EAM (force field) run on FeMo2 (space group P-3m1), P-3m1 order with 42% unlike pairs finished: energy relative to the P-3m1 ordering with 50% unlike pairs = 13.31 meV atom⁻¹